Calculated properties

## Si–N bond-breaking reaction between HF₂⁻ and a cluster mimicking silicon nitride (Si(NHSiH₃)F₂-NHSiH₃) under aqueous conditions, 1 M etchant, 3 more waters treated explicitly, associative channel
LC-ωPBE-D3(BJ)/SMD//B3LYP-D4 results
remark: this method missed its lab check; ωB97M-V's Si-N barriers are far below those from measured etch rates
effective activation Gibbs energy at 25 °C (maximum rise above the lowest preceding minimum, reactants included): 35.4 kJ/mol
base-10 logarithm of the per-bond Eyring rate in s⁻¹ at 25 °C and an etchant concentration of 1 mol L⁻¹: 6.6

## amorphous Al₂O₃ surface with 7.2 OH groups per nm² after bis(tert-butylimido)bis(dimethylamido)molybdenum reacts with O-H* to form O-Mo(NtBu)2(NMe2)* and release dimethylamine, reaction Mo(NtBu)2(NMe2)* + H2 → MoH(NtBu)(NHtBu)(NMe2)*, in-plane cell area 2.22 nm²
optB88-vdW//r²SCAN+rVV10 results
remark: not checked against measurements; one patch of a glass that a learned potential made; the precursor's own reaction is doubtful; the slab has a lower form
activation barrier relative to the adsorbed state: 1.72 eV
transition-state energy referenced to the reactants at infinite separation: 1.62 eV
ΔE, separated reactants → adsorbed products: 0.01 eV

## nickel monoaluminide (NiAl) (Pm3̄m), point defect Nᵢ, in equilibrium with NH₃ and H₂ at 1 bar each, compound phases excluded
r²SCAN+rVV10 on rescaled r²SCAN geometries results
remark: not checked against measurements
common logarithm of the equilibrium N-to-host atom ratio in solid solution at 100 °C: -26.5
common logarithm of the equilibrium N-to-host atom ratio in solid solution at 400 °C: -14.0
common logarithm of the equilibrium N-to-host atom ratio in solid solution at 800 °C: -7.9

## ordinary-density a-SiO₂ constructed with a bond-switching algorithm, reaction Si-O + NH3 → Si-NH2 + H-O of one molecule with one Si-O bond, single 1.63 Å bond picked for low TS energy, attacked Si 4-fold coordinated by O, leaving O 2-fold coordinated by Si, bond angle at that O 133°
transition-state theory on r²SCAN+rVV10 results
remark: not checked against measurements; the glass is a bond-switching model; other bonds change too; no tunnelling or back reaction
reaction rate per bond at 400 °C in equilibrium with a gas reservoir at 1 bar (log10 of the value in s⁻¹): 0.2
reaction rate per bond at 900 °C in equilibrium with a gas reservoir at 1 bar (log10 of the value in s⁻¹): 2.2

## the reaction Si2* → 2 Si* on Rh(211)
harmonic transition-state theory on rev-vdW-DF2 results
remark: this method missed its lab check on barriers; an adsorbate's atoms are at most weakly bonded to each other; the barrier may be too low, as DFT didn't follow the whole path
lg(k_fwd/s⁻¹) at 200 °C: 7.2
lg(k_fwd/s⁻¹) at 300 °C: 8.2
lg(k_fwd/s⁻¹) at 400 °C: 8.9

## V_O + H near the interface of a-HfO₂ on a-In₂O₃, in the amorphous HfO₂, 1.0 Å away from interface 1
r2SCAN results
remark: one site in one model; shallow levels aren't counted; the passivant doesn't stay bonded at the defect; a nearby site is lower; a lower state of another sort isn't counted; its depth differs with its charge
charge state stable throughout the band gap of amorphous In₂O₃: 3 e

## dissociation of an isolated ReO₃Br molecule into ReO₃ and Br⁻ upon capture of a free electron
r²SCAN-D4//ωB97X-D3(BJ) results
remark: not checked against measurements
thermodynamic threshold (T = 0 K): 0.48 eV

## MoOCl₄ on B-precovered Mo(110) (23.2 B/nm²), slab cell with a surface area of 1.12 nm²
RPBE//rev-vdW-DF2 results
remark: the same calculation in rev-vdW-DF2 missed its lab check on clean surfaces; an adsorbed state may be short-lived
adsorption energy E_ads (negative = bound): -0.68 eV

## wurtzite AlN with Mg on 16.7% of the cation sites and V on 8.33% of the cation sites, stress-free, one quasi-random Al36Mg8V4N48 cell
r²SCAN+rVV10 results
remark: not checked against measurements
a lattice parameter: 3.154 Å
unit-cell edge c: 5.005 Å

## Ta (Im-3m), free-standing 0.48 nm thick (111) film, 5 atomic layers, 300 K, current along [10-1]
PBEsol on rescaled r²SCAN geometries results
remark: not checked against measurements; functionals differ widely on its moments
G_ball/W: 5.11 G₀/nm
ballistic Landauer conductance per cross-sectional area G/A: 0.836 ×10¹⁵ S/m²
ballistic conductance per area normalized to the bulk value: 0.466
relative conductivity σ/σ_bulk (constant-τ approximation, same τ for both): 0.271

## copper dialuminide (CuAl₂) (I4/mcm), substitutional Ti-Ti pair on Al sites, structure: θ phase, supercell: 96 sites, pair distance: 3.37 Å, site-to-site distance: 3.19 Å, shared host neighbors: 4
r2SCAN results
relaxation volume difference ΔΩ_rel (pair minus sum of isolated defects): 0.2 Å³
largest displacement among the host lattice atoms: 0.25 Å
lower of the 2 distinct Ti Bader charges: 1.11 e
higher of the 2 different partial charges on titanium from Bader analysis: 1.14 e
shorter of the 2 distinct Ti–Cu nearest-neighbour distances: 2.64 Å
distance from titanium to the closest copper atom (greater of 2 distinct values): 2.66 Å

## bare (1̄11) surface of monoclinic HfO₂, C atom (bonded to 2 H, C and Zn, and to Hf of the surface) of intact adsorbed ZnEt2, surface coverage 0.76 nm⁻²
HSE06 ΔSCF on r²SCAN+rVV10 geometries results
remark: not checked against measurements
core-level C 1s binding-energy shift (relative to C bonded to 2 H, C and Zn in gaseous ZnEt2): -0.78 eV